First-principles data

According to ωB97X-D3(BJ), gas-phase abstraction from Ta(CH3O)5 by atomic oxygen to form Ta(CH3O)4(HCHO) and OH has a ΔS of reaction at 1 bar and 298 K of 30.1 J/(mol K) and a ZPE correction to ΔH_rxn of -16.1 kJ mol⁻¹.
According to ωB97X-D3(BJ), gas-phase abstraction from Al(CH3)3 by atomic bromine to form Al(CH2)(CH3)2 and HBr has a ΔS of reaction at 1 bar and 298 K of 32.1 J/(mol K) and a ZPE correction to ΔH_rxn of -16.3 kJ mol⁻¹.
At the ωB97X-D3(BJ) level, the gas-phase reaction Hf(NH2)3F + NH3 → Hf(NH2)4 + HF shows a ΔS of reaction at 1 bar and 298 K of -0.2 J/(mol K) and a ZPE correction to ΔH_rxn of -7.7 kJ mol⁻¹.
At the ωB97X-D3(BJ) level, the gas-phase abstraction Sc(Me-amd)Cp2 + H → Sc(CH3NC(CH2)NCH3)Cp2 + H2 (Me-amd: N,N'-dimethylacetamidinate) shows a ΔS of reaction at 1 bar and 298 K of 7.0 J/(mol K) and a ZPE correction to ΔH_rxn of -9.1 kJ mol⁻¹.
According to ωB97X-D3(BJ), the gas-phase protolysis Ti(N(CH3)2)3Cp + HCOOH → Ti(N(CH3)2)3(HCOO) + CpH has a ΔS of reaction at 1 bar and 298 K of 19.9 J/(mol K) and a ZPE correction to ΔH_rxn of -5.4 kJ mol⁻¹.
At the ωB97X-D3(BJ) level, the gas-phase protolysis RhH(CO)4 + PH3 → Rh(PH2)(CO)4 + H2 shows a ΔS of reaction at 1 bar and 298 K of -23.5 J/(mol K) and a ZPE correction to ΔH_rxn of -9.7 kJ mol⁻¹.
According to ωB97X-D3(BJ), the gas-phase reaction SiCl2F2 + HF → SiClF3 + HCl has a ΔS of reaction at 1 bar and 298 K of -2.1 J/(mol K) and a ZPE correction to ΔH_rxn of -3.2 kJ mol⁻¹.
At the ωB97X-D3(BJ) level, the gas-phase reaction CoCp2 + Si(OCH3)(OSiH3)3 → Co(CH3O)Cp + Si(OSiH3)3(cyclo[CHCHCHCHCH]) (second reactant: a molecular model of a methoxy group; surface modeled: silica) shows a ΔS of reaction at 1 bar and 298 K of 20.4 J/(mol K) and a ZPE correction to ΔH_rxn of -2.0 kJ mol⁻¹.
At the ωB97X-D3(BJ) level, the gas-phase protolysis Ga(CH3O)2(CH3) + CH3OH → Ga(CH3O)3 + CH4 shows a ΔS of reaction at 1 bar and 298 K of -25.4 J/(mol K) and a ZPE correction to ΔH_rxn of -2.2 kJ mol⁻¹.
At the ωB97X-D3(BJ) level, the gas-phase ligand exchange NbI5 + BCl3 → NbClI4 + BCl2I shows a ΔS of reaction at 1 bar and 298 K of 18.6 J/(mol K) and a ZPE correction to ΔH_rxn of -0.6 kJ mol⁻¹.
According to ωB97X-D3(BJ), the abstraction reaction Nb(CH3O)5 + NH2 → Nb(CH3O)4(HCHO) + NH3 in the gas phase has a ΔS of reaction at 1 bar and 298 K of 7.4 J/(mol K) and a ZPE correction to ΔH_rxn of 1.2 kJ mol⁻¹.
According to ωB97X-D3(BJ), the metathesis reaction TiHCl3 + AlH3 → TiH2Cl2 + AlH2Cl in the gas phase has a ΔS of reaction at 1 bar and 298 K of 19.0 J/(mol K) and a ZPE correction to ΔH_rxn of 0.5 kJ mol⁻¹.
At the ωB97X-D3(BJ) level, the gas-phase protolysis Pt(MeCp)(CH3)3 + PH3 → Pt(MeCp)(CH3)2(PH2) + CH4 shows a ΔS of reaction at 1 bar and 298 K of -11.4 J/(mol K) and a ZPE correction to ΔH_rxn of 6.3 kJ mol⁻¹.
At the ωB97X-D3(BJ) level, the gas-phase reaction SnClF + HF → SnF2 + HCl shows a ΔS of reaction at 1 bar and 298 K of -4.1 J/(mol K) and a ZPE correction to ΔH_rxn of -4.9 kJ mol⁻¹.
At the ωB97X-D3(BJ) level, the metathesis reaction SnCl2 + Al(C2H5)3 → Sn(C2H5)Cl + Al(C2H5)2Cl in the gas phase shows a ΔS of reaction at 1 bar and 298 K of 11.2 J/(mol K) and a ZPE correction to ΔH_rxn of 2.6 kJ mol⁻¹.
According to ωB97X-D3(BJ), gas-phase Al(CH3CH(CH3)O)(CH3)2 + N2H4 → Al(CH3CH(CH3)O)(NH2NH)(CH3) + CH4 has a ΔS of reaction at 1 bar and 298 K of -49.7 J/(mol K) and a ZPE correction to ΔH_rxn of -1.5 kJ mol⁻¹.
At the ωB97X-D3(BJ) level, the gas-phase protolysis Sc(Me-amd)3 + H2O2 → Sc(Me-amd)2(OOH) + HMe-amd (HMe-amd: N,N'-dimethylacetamidine, Me-amd: N,N'-dimethylacetamidinate) shows a ΔS of reaction at 1 bar and 298 K of 31.9 J/(mol K) and a ZPE correction to ΔH_rxn of 4.9 kJ mol⁻¹.
According to ωB97X-D3(BJ), the gas-phase reaction MoOCl3 + HCOOH → MoO(HCOO)Cl2 + HCl has a ΔS of reaction at 1 bar and 298 K of -42.9 J/(mol K) and a ZPE correction to ΔH_rxn of -9.2 kJ mol⁻¹.
According to ωB97X-D3(BJ), the gas-phase reaction RhHCl2 + H2 → RhH2Cl + HCl has a ΔS of reaction at 1 bar and 298 K of 10.0 J/(mol K) and a ZPE correction to ΔH_rxn of 10.1 kJ mol⁻¹.
At the ωB97X-D3(BJ) level, the gas-phase reaction SiHCl2F + HF → SiCl2F2 + H2 shows a ΔS of reaction at 1 bar and 298 K of -31.5 J/(mol K) and a ZPE correction to ΔH_rxn of -12.6 kJ mol⁻¹.
At the ωB97X-D3(BJ) level, the metathesis reaction GeCl4 + SiF4 → GeCl3F + SiClF3 in the gas phase shows a ΔS of reaction at 1 bar and 298 K of 24.6 J/(mol K) and a ZPE correction to ΔH_rxn of -0.9 kJ mol⁻¹.
According to PBE0-D3(BJ), the gas-phase reaction Ti(NCO)(OMe)3 → Ti(OMe)3 + NCO (remark: not checked against measurements) has a reaction entropy ΔS_r (298 K, 1 bar) of 181 J/(mol K).
According to ωB97X-D3(BJ), the gas-phase ligand exchange Ti(N(CH3)2)2Cl2 + BH3 → TiH(N(CH3)2)Cl2 + BH2N(CH3)2 has a ΔS of reaction at 1 bar and 298 K of 18.4 J/(mol K) and a ZPE correction to ΔH_rxn of 8.4 kJ mol⁻¹.
According to ωB97X-D3(BJ), the gas-phase protolysis PtH(CH3)(cod) + H2 → PtH2(cod) + CH4 (cod: 1,5-cyclooctadiene) has a ΔS of reaction at 1 bar and 298 K of 15.5 J/(mol K) and a ZPE correction to ΔH_rxn of 15.4 kJ mol⁻¹.
According to ωB97X-D3(BJ), the gas-phase reaction AlFI2 + HI → AlI3 + HF has a ΔS of reaction at 1 bar and 298 K of -15.7 J/(mol K) and a ZPE correction to ΔH_rxn of 6.1 kJ mol⁻¹.
At the ωB97X-D3(BJ) level, the gas-phase oxidative addition Rh(C2H4)(acac) + HF -> RhH(C2H4)(acac)F (acac = acetylacetonate) (acac: acetylacetonate) (remark: a species has a lower, rearranged form) shows a ΔS of reaction at 1 bar and 298 K of -141.8 J/(mol K) and a ZPE correction to ΔH_rxn of 6.5 kJ mol⁻¹.
At the PBE0-D3(BJ) level, the gas-phase reaction [CaMe2]2 → 2 CaMe2 (remark: not checked against measurements) shows a reaction entropy ΔS_r (298 K, 1 bar) of 194 J/(mol K).
At the ωB97X-D3(BJ) level, the metathesis reaction Rh(CH2CHCH2)3 + Zn(C2H5)2 → Rh(CH2CHCH2)2(C2H5) + Zn(CH2CHCH2)(C2H5) in the gas phase shows a ΔS of reaction at 1 bar and 298 K of 19.2 J/(mol K) and a ZPE correction to ΔH_rxn of -4.7 kJ mol⁻¹.
According to ωB97X-D3(BJ), the O-transfer channel of the gas-phase IrH(PF3)3 + N2O reaction leading to IrH(O)(PF3)3 + N2 (remark: a species has a lower, rearranged form; a species is a high-lying triplet, not what would really form) has a ΔS of reaction at 1 bar and 298 K of 1.8 J/(mol K) and a ZPE correction to ΔH_rxn of -9.6 kJ mol⁻¹.
At the ωB97X-D3(BJ) level, the metathesis reaction GaH2(C2H5) + AlH3 → GaH3 + AlH2(C2H5) in the gas phase shows a ΔS of reaction at 1 bar and 298 K of 2.2 J/(mol K) and a ZPE correction to ΔH_rxn of 0.1 kJ mol⁻¹.
According to ωB97X-D3(BJ), the gas-phase ligand exchange BHBr2 + BH3 → BH2Br + BH2Br has a ΔS of reaction at 1 bar and 298 K of 12.4 J/(mol K) and a ZPE correction to ΔH_rxn of 3.2 kJ mol⁻¹.
At the PBE0-D3(BJ) level, the gas-phase reaction Ir(C5Me5)(C2H4)2 + NH3 → Ir(NH2)(C2H4)2 + C5Me5H (remark: not checked against measurements) shows a reaction entropy ΔS_r (298 K, 1 bar) of 52 J/(mol K).